Computed values

Formula & Case & Functional & Remark & Result \\
\hline
anatase polymorph of TiO$_{2}$ doped substitutionally with 1 B (for Ti) and interstitially with 1 H per 16 formula units & relaxed to zero stress, lowest-energy configuration sampled, SG P1 & PBEsol & not checked against measurements & calculated VBM–CBM gap 2.2 eV \\
Pbcn-phase HfO$_{2}$ with Al and W substituting 12.5% and 6.25% of the cations, respectively & fully relaxed Hf$_{26}$Al$_{4}$W$_{2}$O$_{64}$ supercell, one special quasi-random structure & HSE06 on r2SCAN+rVV10 geometries & not checked against measurements & calculated VBM–CBM gap (counting any defect levels) 4.0 eV \\
Hf$_{0.25}$Zr$_{0.75}$O$_{2}$ in the tetragonal P42/nmc structure with Ga replacing 12.5% of the cations, charge-balanced by vacancies on 3.12% of the O sites & fully relaxed Zr$_{21}$Hf$_{7}$Ga$_{4}$O$_{62}$ supercell, one special quasi-random structure & HSE06 & not checked against measurements; the tetragonal cell is distorted, and is tetragonal only on average & calculated VBM–CBM gap (counting any defect levels) 5.4 eV \\
polar orthorhombic HfO$_{2}$ (space group 29) with cation-site Tb at 6.25% and compensating O vacancies on 1.56% of the O sublattice & cell relaxed to zero stress, single Hf$_{30}$Tb$_{2}$O$_{63}$ SQS, all units switched together through Pbcm, oxygen penetrating the cation planes & HSE06 on r2SCAN+rVV10 geometries & 4f levels left out & calculated VBM–CBM gap (at the transition state) 4.8 eV \\
ZrO$_{2}$ in the tetragonal P42/nmc structure with Pr replacing 12.5% of the cations, charge-balanced by vacancies on 3.12% of the O sites & fully relaxed Zr$_{28}$Pr$_{4}$O$_{62}$ supercell, one special quasi-random structure & HSE06 on r2SCAN+rVV10 geometries & not checked against measurements; 4f levels left out & calculated VBM–CBM gap (counting any defect levels) 5.5 eV \\
KNbO$_{3}$ perovskite & (111) film, -2% epitaxial strain, R3m structure & HSE06 on r2SCAN+rVV10 geometries & not checked against measurements & calculated VBM–CBM gap 3.5 eV \\
wurtzite GaN co-doped with Li (4.17% of cation sites) and Si (8.33% of cation sites) & σ = 0, Ga$_{42}$Si$_{4}$Li$_{2}$N$_{48}$ SQS (one configuration), lowest path found for P reversal of 48 f.u., no constraint on the path & HSE06 on r2SCAN+rVV10 geometries & - & calculated VBM–CBM gap (at the transition state) 2.9 eV \\
bilayer of ZrSSe (S-Zr-Se from the bottom) in AbC AbC stacking & stacking listed bottom to top, anions in uppercase & HSE06 on r2SCAN+rVV10 geometries & not checked against measurements & calculated VBM–CBM gap 1.4 eV \\
anatase TiO2 with 1 Zn for Ti and 2 Sb for Ti in 16 formula units & lowest arrangement found, stress-free, space group C2 & DD-PBE0 on r2SCAN+rVV10 geometries & not checked against measurements & calculated VBM–CBM gap 3.8 eV \\
Sc,Cl-codoped monoclinic Hf$_{0.5}$Zr$_{0.5}$O$_{2}$ (P21/c) with Sc on 6.25% of cation sites and Cl on 3.12% of anion sites & fully relaxed Hf$_{15}$Zr$_{15}$Sc$_{2}$O$_{62}$Cl$_{2}$ supercell, one special quasi-random structure & LDA & not checked against measurements & calculated VBM–CBM gap (counting any defect levels) 3.8 eV \\
magnesium and niobium co-doped ZrO$_{2}$, antipolar orthorhombic phase (Pbca), at 3.12% and 6.25% of cation sites, respectively & fully relaxed Zr$_{29}$Nb$_{2}$MgO$_{64}$ supercell, one special quasi-random structure & HSE06 on r2SCAN+rVV10 geometries & not checked against measurements & calculated VBM–CBM gap (counting any defect levels) 4.7 eV \\
ZrO$_{2}$:Pr (18.8 cat%) in the monoclinic P21/c phase with compensating V_O on 4.69% of sites & fully relaxed Zr$_{26}$Pr$_{6}$O$_{61}$ supercell, one special quasi-random structure & r2SCAN & not checked against measurements; 4f levels left out & calculated VBM–CBM gap (counting any defect levels) 4.2 eV \\
B1 MgO with 4 substitutional Cd on the Mg sublattice per 16-formula-unit supercell & single stress-free SQS cell, P1 & PBEsol & not checked against measurements & calculated VBM–CBM gap 1.9 eV \\
cubic (zinc blende) Al$_{0.67}$Sc$_{0.33}$N with 4.17% cation substitution by Zn and 4.17% anion substitution by O & fully relaxed Al$_{30}$Sc$_{16}$Zn$_{2}$N$_{46}$O$_{2}$ supercell, one special quasi-random structure & HSE06 on r2SCAN+rVV10 geometries & this method missed its lab check & calculated VBM–CBM gap (counting any defect levels) 3.8 eV \\
monolayer SnSSe on monolayer GaSe, S-Sn-Se from the bottom, in AbbA BaC stacking & bottom-up stacking notation, uppercase anions, strained into a commensurate 1×1 cell & rev-vdW-DF2 with spin-orbit coupling & not checked against measurements & calculated VBM–CBM gap 0.3 eV \\
parallel-stacked MgCl$_{2}$ (top)/GaS (bottom) bilayer in the AbbA BcA configuration & bottom-up stacking notation, uppercase anions, strained into a commensurate 1×1 cell & HSE06 on r2SCAN+rVV10 geometries & not checked against measurements & calculated VBM–CBM gap 3.2 eV \\
HfO$_{2}$ in the tetragonal P42/nmc structure with Ca replacing 6.25% of the cations, charge-balanced by vacancies on 3.12% of the O sites & -2% biaxial strain relative to the polar phase's (001) plane, lowest-energy orientation for this phase, one Hf$_{30}$Ca$_{2}$O$_{62}$ SQS cell & r2SCAN+rVV10 & not checked against measurements; the tetragonal cell is distorted, and is tetragonal only on average & calculated VBM–CBM gap (counting any defect levels) 4.6 eV \\
B1-phase GaN with Be occupying 25% and Si occupying 25% of cation sites & fully relaxed Ga$_{24}$Be$_{12}$Si$_{12}$N$_{48}$ supercell, one special quasi-random structure & LDA & the same calculation in HSE06 missed its lab check & calculated VBM–CBM gap (counting any defect levels) 1.9 eV \\
perovskite BaZrO3 with 1 In for Zr and 1 interstitial H in 8 formula units & lowest arrangement found, stress-free, space group Pm & HSE06 on r2SCAN+rVV10 geometries & not checked against measurements & calculated VBM–CBM gap 4.7 eV \\
h-BN-like GaN with 8.33% In substitution on the cation sublattice, layers constrained to be planar & +3% biaxial strain relative to the wurtzite phase's (0001) plane, one Ga$_{44}$In$_{4}$N$_{48}$ SQS cell & HSE06 on r2SCAN+rVV10 geometries & this method missed its lab check & calculated VBM–CBM gap (counting any defect levels) 2.6 eV \\
a bilayer of GaSe-type Ga2SeTe (Te-Ga-Ga-Se from the bottom) on SnSe2 in AbC BaaB stacking & sites lettered from the bottom, anions in capitals, strained to a common lattice & HSE06 on r2SCAN+rVV10 geometries & not checked against measurements & calculated VBM–CBM gap 0.3 eV \\
polar o-HfO$_{2}$ with 6.25% of the cations replaced by La, placed by filling adjacent cation planes normal to its b axis in turn, and 1.56% of the O sites vacant for compensation & fully relaxed Hf$_{30}$La$_{2}$O$_{63}$ supercell & HSE06 & not checked against measurements & calculated VBM–CBM gap (counting any defect levels) 5.2 eV \\
vacancy-containing SrZrO$_{3}$ perovskite (1 Sr-site and 1 O-site vacancy in 8 formula units) & cell relaxed to zero stress, most favorable configuration found, in space group Pm & DD-PBE0 on r2SCAN+rVV10 geometries & not checked against measurements & calculated VBM–CBM gap 5.0 eV \\
wurtzite GaN doped with 16.7% In on the cation sites & (0001) layer, 0% biaxial strain, one quasi-random Ga$_{40}$In$_{8}$N$_{48}$ structure, lowest polarization-inversion path found with no constraint on the path, 48 formula units & HSE06 on r2SCAN+rVV10 geometries & - & calculated VBM–CBM gap (at the transition state) 2.6 eV \\
single-layer ZrSe$_{2}$ stacked on polar single-layer CuBiP$_{2}$Se$_{6}$ & ZrSe$_{2}$(√3×√3)/polar layer(1×1), interlayer twist 30°, polar layer strained to commensurability, its Cu side at the interface, its dipole toward the interface & HSE06 on r2SCAN+rVV10 geometries & not checked against measurements & calculated VBM–CBM gap 1.1 eV \\
layered hexagonal (held flat) ZnO with Hf on 2.08% of the cation sites and compensating vacancies on 2.08% of the cation sites & stress-free, one quasi-random Zn46HfO48 cell & HSE06 on r2SCAN+rVV10 geometries & this method missed its lab check & calculated VBM–CBM gap (counting any defect levels) 2.8 eV \\
polar orthorhombic (Pca21) ZrO$_{2}$ with N on 3.12% of the anion sites and compensating vacancies on 1.56% of the O sites & lattice-matched to the (001) plane of the polar phase at +2% biaxial strain, in its own lowest-energy orientation, Zr$_{32}$O$_{61}$N$_{2}$ supercell & LDA & not checked against measurements & calculated VBM–CBM gap (counting any defect levels) 3.3 eV \\
polar orthorhombic HfO$_{2}$ (space group 29) with cation-site Lu at 6.25% and compensating O vacancies on 1.56% of the O sublattice & biaxially strained (-2%) (111) film, single Hf$_{30}$Lu$_{2}$O$_{63}$ SQS, coherent polarization reversal through the tetragonal structure & HSE06 on r2SCAN+rVV10 geometries & - & calculated VBM–CBM gap (at the transition state) 5.5 eV \\